Simulation summary

Compound & Space group & System & Functional & Migration barrier for Na by vacancies, by a learned potential [eV] \\
\hline
hexagonal sodium tin nitride NaSnN & P6₃mc, No. 186 & ion: Na, by: vacancy & the learned potential PET-MAD (on structures that it relaxed and DFT didn't) & 0.55 \\
tetragonal Na₃SbS₄ & I4̄2m, No. 121 & ion: Na, by: vacancy, directions: 1 & a learned potential (on structures that it relaxed and DFT didn't) & 0.05 \\
hexagonal sodium niobium oxide NaNbO₂ & P6₃/mmc, No. 194 & ion: Na, by: vacancy, directions: 1 & a learned potential (on structures that it relaxed and DFT didn't) & 0.98 \\
Na5Y2Te4Cl3 & P3m1 & ion: Na, by: vacancy & the learned potential PET-MAD (on structures that it relaxed and DFT didn't) & 0.28 \\